sodium lanthanum titanate (space group R32) by r²SCAN, of the electrons alone, at long wavelengths => optical index n 2.423, birefringence 0.022